Computed values

- a-SiO2 with a surface OH coverage of 4.1 per nm², reaction Hacac → acac* + H* (by O-H scission, opening one of the surface's Si-O bonds; Hacac = acetylacetone (enol)), 1.45 nm² supercell: r2SCAN+rVV10 (remark: one patch of a glass that a learned potential made; the slab has a lower form) transition-state Bader charge of the reacting Si atom 3.34 e, transition-state Bader charge of the reacting H atom 0.64 e
- gas-phase reaction Si(nPr)(OMe)3 + H2O → Si(nPr)(OH)(OMe)2 + MeOH: ωB97M-V//PBE0-D3(BJ) in PySCF (remark: not checked against measurements; the barrier from the reactants' complex may be much higher) ΔH^‡ at 298 K for one step, referenced to isolated reactants 91.0 kJ/mol
- monoclinic (P21/c) Hf0.5Zr0.5O2 with Al on 6.25% of the cation sites and compensating vacancies on 1.56% of the O sites, stress-free, one quasi-random Hf15Zr15Al2O63 cell: r2SCAN (remark: not checked against measurements) orientationally averaged ε∞ 4.58
- P in place of one Si atom 5.4 Å below the Si-terminated C49-TiSi2(021) surface, axes a < c < b: rev-vdW-DF2 (remark: the real surface would probably be partly covered by its own adatoms) height h of P above the top atoms of the bare surface -5.39 angstrom, Δr(P) relative to the lattice site 0.12 angstrom, closest phosphorus–silicon contact distance 2.37 angstrom, closest phosphorus–titanium contact distance 2.55 angstrom, net charge on phosphorus (Bader partitioning) -1.32 e, largest atomic displacement in the host lattice 0.13 angstrom
- ZrO2 (polar orthorhombic Pca2₁) doped with La on 6.25% of the cation sublattice and charge-balanced by vacancies on 1.56% of O sites, (001) film, -2% epitaxial strain, one Zr30La2O63 SQS supercell: r2SCAN+rVV10 mean Bader net atomic charge on lanthanum 2.13 e, mean Bader net atomic charge on zirconium 2.68 e, mean Bader net atomic charge on oxygen -1.34 e
- a-Si2N2O with NH2, OH and NH surface densities of 1.7, 3.4 and 3.4 nm⁻², reaction O-H* + Hf(NMe2)4 → O-Hf(NMe2)3* + HNMe2 (with further changes of bonds; Hf(NMe2)4 = tetrakis(dimethylamido)hafnium), 1.18 nm² supercell, gas pressure 10 Pa: transition-state theory on ωB97M-V//r2SCAN+rVV10 (remark: r2SCAN+rVV10 missed its lab check on sticking probabilities; its edge-sharing tetrahedra may be unusually reactive; one patch of a glass that a learned potential made; the slab has a lower form; with estimated vibrations) decadic logarithm of the reaction probability per incident molecule at 250 °C 0.0
- a-Al2O3 with a surface OH coverage of 7.2 per nm², reaction O-H* + Ru(EtCp)2 → O-Ru(EtCp)* + EtCpH (Ru(EtCp)2 = bis(ethylcyclopentadienyl)ruthenium), 1.11 nm² supercell, gas pressure 10 Pa: transition-state theory on ωB97M-V//r2SCAN+rVV10 (remark: not checked against measurements; one patch of a glass that a learned potential made; the slab has a lower form) Arrhenius activation energy for desorption of the gaseous product at 250 °C 0.79 eV, log10 k_des (k_des in s⁻¹) for the gaseous product at 250 °C 12.6
- amorphous 10:1:1 indium-gallium-zinc oxide, In atom (bonded to 5 O at 2.07 to 2.21 Å), pristine structure from quench run 1: r2SCAN (remark: such values missed their lab check, which had only other elements; a learned potential made the glass; the sign means little, as η is near 1) ¹¹⁵In quadrupolar coupling constant C_Q 197 MHz, asymmetry ηQ of the quadrupole coupling tensor 0.93
- bare GaN(10-10) surface, surface Ga atom (bonded to 3 N, and to O of the adsorbate; 0.1 Å below the adsorbate-free surface's top heavy atom) beside reacted MoO2Cl2 (split into ClMoO2 (on Ga and N) and Cl (on Ga)), adsorbate coverage of 1.01 per nm²: HSE06 ΔSCF on r2SCAN+rVV10 geometries (remark: its lab check passed, but had no case like this; other products may be lower) Ga 2p3/2 relative binding energy (substrate line set to zero) 0.29 eV
- amorphous SiO2 with one added Ag atom, mean of per-cell minimum-energy sites: PBEsol on r2SCAN geometries (remark: not checked against measurements; a learned potential made the glass; charge or spin leaves the guest in some cells; an electronic state is unsure; inside a band) E(2+/+) - E_VBM -0.82 eV
- unsupported 8-cation-layer Hf0.5Zr0.5O2 (011) slab cleaved from the monoclinic P21/c phase, clean slab, biaxial strain ε = +1.5%, Hf planes alternating with Zr planes: r2SCAN on r2SCAN+rVV10 geometries (remark: not checked against measurements) surface energy γ (mean of both faces, relative to the equally strained crystal) 1.60 J/m², E − E_bulk(monoclinic P21/c, unstrained) 493.1 meV per cation, E_rel of the parent bulk at equal strain (ref. unstrained bulk m-phase, P21/c) 8.0 meV per cation, absolute vacuum-level difference between the two surfaces 0.04 eV
- wurtzite AlN with Zn on 16.7% of the cation sites and Si on 16.7% of the cation sites, (0001) film at -3% biaxial strain, one quasi-random Al32Zn8Si8N48 cell, single domain: PBEsol (remark: the same calculation in r2SCAN+rVV10 missed its lab check) piezoelectric modulus d33,f of a laterally clamped film along the surface normal 1.83 pm/V
- Pd13Tl9 (P-3m1), r2SCAN structure: r2SCAN + spin-orbit coupling + Boltzmann transport with a constant mean free path (remark: the same calculation in r2SCAN missed its lab check) Hall carrier density at 295 K from the absolute value of the average Hall coefficient 2.97 ×10²² cm⁻³, Hall mobility per nm of mean free path at 295 K 0.783 cm2/V·s
- an isolated pair of neutral He and Fe atoms, lowest electronic state found: scalar-relativistic r2SCAN excitation energy from the lowest to the next electron configuration found at 0.3 Å 0.90 eV, excitation energy from the lowest to the next electron configuration found at 1 Å 0.77 eV, excitation energy from the lowest to the next electron configuration found at 1.1 Å 0.54 eV, excitation energy from the lowest to the next electron configuration found at 1.2 Å 0.21 eV, excitation energy from the lowest to the next electron configuration found at 1.3 Å 0.01 eV, excitation energy from the lowest to the next electron configuration found at 1.4 Å 0.09 eV
- NH2 adsorbed on Mo(110) precovered with 1.7 C6H6 per nm², 1.75 nm² cell: rev-vdW-DF2 (remark: this method missed its lab check on clean surfaces) energy of formation from NH3(g) and H2(g) -1.16 eV
- amorphous InGaZnO4 (a-InGaZnO4), O atom (of a hydroxyl; neighbours Ga at 2.02 Å (which has 6 O), In at 2.23 Å (5 O), In at 2.48 Å (5 O); H at 0.981 Å; 0.98 Å from the defect) at interstitial H (charge +1; as a hydroxyl; nearest metals In at 2.3 Å, Ga at 2.4 Å, In at 2.5 Å, Ga at 2.6 Å and Ga at 2.9 Å), broadening width 1 eV, energies corrected to reproduce the experimental peak in ZnO: LAK with a full core hole on r2SCAN geometries (remark: such values missed their lab check; a learned potential made the glass) O K-edge absorption threshold (taken at a cross-section of 0.25 Mb) 533.53 eV, O K-edge XAS centroid (528–548 eV) 539.37 eV, energy of the 1st of 2 peaks in the oxygen K-edge X-ray absorption spectrum 536.5 eV, energy position of oxygen K-edge XANES peak 2 of 2 540.3 eV
- a single Mo adatom at a close-packed step of Ta(110): transition-state theory on RPBE with PBEsol's prefactor (remark: the same calculation in r2SCAN+rVV10 missed its lab check on barriers; the prefactor is assumed, and may be tenfold off) frequency per pathway of exchange descent at the step edge at 25 °C 290000 s⁻¹, frequency per pathway of exchange descent at the step edge at 100 °C 7e+06 s⁻¹, frequency per pathway of exchange descent at the step edge at 250 °C 2.7e+08 s⁻¹, frequency per pathway of exchange descent at the step edge at 400 °C 2e+09 s⁻¹
- gaseous ZrH, name: zirconium monohydride: binary-encounter-Bethe (BEB) theory on Hartree-Fock orbitals with an ωB97M-V threshold (remark: not checked against measurements; Hartree-Fock's electronic state may differ from DFT's; a ground state's spin is unsure) total cross section for ionization by electron impact at 8 eV 0.550 Å², total cross section for ionization by electron impact at 10 eV 1.58 Å², total cross section for ionization by electron impact at 12 eV 2.78 Å², total cross section for ionization by electron impact at 15 eV 4.23 Å², total cross section for ionization by electron impact at 20 eV 5.75 Å², total cross section for ionization by electron impact at 30 eV 7.01 Å²
- the gas-phase reaction ZnH(CF3) → Zn(CF3) + H: a collision-limit estimate on r2SCAN-D4//PBE0-D3(BJ) (remark: not checked against measurements) log₁₀ of the upper-bound high-pressure-limit rate coefficient in s⁻¹ at 200 °C -18.6, log₁₀ of the upper-bound high-pressure-limit rate coefficient in s⁻¹ at 300 °C -12.5, log₁₀ of the upper-bound high-pressure-limit rate coefficient in s⁻¹ at 400 °C -8.1
- gas-phase ion-pair formation e⁻ + Al(OEt) → Al⁺ + OEt⁻ + e⁻: PBE0-D3(BJ)//ωB97X-D3(BJ) (remark: not checked against measurements) thermochemical threshold at 0 K 9.39 eV
- SiO2 on the polar planes of SiC (4H polytype), interstitial C (charge +2; 4.2 Å into the 4H-SiC from the interface at the Si face (0001) of 4H-SiC; nearest its centre are C at 0.0 Å, C at 1.2 Å and Si at 1.9 Å) in a stack: PBEsol on HSE06 geometries (remark: atoms' shifts narrowly missed their lab check; one small model of the interface) defect-induced chemical shift of the carbon 1s binding energy (initial state, one atom, lower-valued of 2 environments at 2.8 Å from the defect centre) 1.04 eV, initial-state C 1s core-level shift (CLS) in binding energy due to the defect for a single atom at 2.8 Å from its centre (higher in value of 2 inequivalent sites there) 1.14 eV, initial-state contribution to the defect-induced C 1s binding-energy shift of an atom 2.9 Å from the defect's center 0.91 eV, initial-state contribution to the defect-induced C 1s binding-energy shift of an atom 3.0 Å from the defect's center 0.93 eV, initial-state contribution to the defect-induced C 1s binding-energy shift of an atom 3.1 Å from the defect's center 1.03 eV, defect-induced chemical shift of the carbon 1s binding energy (initial state, one atom, lower-valued of 2 environments at 3.2 Å from the defect centre) 1.00 eV
- antiparallel PtS2 homobilayer with the stacking sequence AbC CbA, +2% equibiaxial strain, bottom-up stacking notation, uppercase anions: r2SCAN+rVV10 (remark: not checked against measurements) stacking energy with respect to AbC AcB 109.92 meV per unit cell, vertical distance between the nearest atomic planes of adjacent layers 3.741 angstrom
- gaseous SnF4(NH3), name: amminetetrafluorotin: ωB97X-D3(BJ) largest angle subtended at Sn by F and N 180 °
- an isolated pair of neutral He and B atoms, lowest electronic state found, classical scattering by the repulsive part of the potential, by centre-of-mass energy: scalar-relativistic r2SCAN (remark: not checked against measurements) σm at 100 eV 0.567 Å², σm at 300 eV 0.221 Å², σm at 1000 eV 0.0548 Å²
- polar o-phase of HfO2 (Pca2₁), (001) film, εxx = εyy = +3%: r2SCAN (remark: not checked against measurements) a-axis length 5.404 angstrom, b-axis lattice parameter 5.181 angstrom, lattice constant c 4.986 angstrom
- reaction Ti(CH3)Cp2* → TiCp2* + CH3* on Al-terminated Al3Ti(110): r2SCAN+rVV10//rev-vdW-DF2 (remark: this method puts whole depositions too far uphill; a bond is so stretched that an adsorbate may be little more than its pieces) ΔE_rxn (species adsorbed separately) 0.21 eV
- Ta(NMe2)5 adsorbed on TiN(111), with a full layer of O in the places of the next N, molecular adsorption, coverage 0.68 nm⁻²: vdW-DF2 (remark: partly dissociated, with a bond stretched by over 18%; an idealized termination; a bond of the surface opens) shortest adsorbate–surface N–Ti distance 2.08 angstrom
- Ru(0001)-p(2×2)-O (θ = 1/4, hcp sites), Si atom (in ISi; bonded to I, and to O and Ru of the surface) of reacted SiI4 (split into ISi (on O and Ru) and 3 × I (on Ru)), adsorbate coverage of 0.99 per nm²: PBEsol ΔSCF on r2SCAN+rVV10 geometries (remark: not checked against measurements; other products may be lower) Si 2p3/2 CLS relative to Si coordinated to 4 I in an isolated SiI4 molecule, with the pre-adsorption surface work function added -3.09 eV
- Ti_Ni substitution at the Σ3 (112)[1-10] STGB in CsCl-type NiAl, 4.98 solutes per nm² of boundary: PBEsol + Landauer transport (remark: the same calculation in r2SCAN missed its lab check on pure metals' clean boundaries; may not be converged) ΔRA relative to the clean boundary 1.08 fΩ m², Sharvin-corrected specific resistance 1.36 fΩ m², mean electron reflection probability 58.9 %, Landauer–Büttiker conductance per unit area 0.4320 ×10¹⁵ S/m²
- BCl3_ads on rhodium (111): detailed balance with unit sticking on rev-vdW-DF2 (remark: this method missed its lab check on binding energies) log10 k_des(200 °C) in s⁻¹ 1.9, log10 k_des(300 °C) in s⁻¹ 4.4, log10 k_des(400 °C) in s⁻¹ 6.1
- solid Nb(C5Me5)(C7H7) (C7H7 has SMILES C1=CC=C[CH-]C=C1), molecular crystal, space group Pnma, 4 formula units per primitive cell, hypothetical packing copied from the Ta analogue, an ordered model of a disordered crystal: PBE0-D4//rev-vdW-DF2 (remark: the same calculation in rev-vdW-DF2 missed its lab check on differences between like compounds) vibrationless sublimation energy Δ_subE at 0 K 94.0 kJ/mol, ΔH_subl at 298 K (est., static energy less 2RT) 89.1 kJ/mol, D4 contribution to ΔE_sub (static) 104.3 kJ/mol
- the reactant complex of the gas-phase oxidative addition Ru(tmm)(CO)2 + Si2H6 → Ru(SiH3)2(tmm)(CO)2, singlet; tmm: trimethylenemethane: r2SCAN-D4//ωB97X-D3(BJ) (remark: not checked against measurements) relative enthalpy at 298 K (vs. separated reactants) -114.3 kJ/mol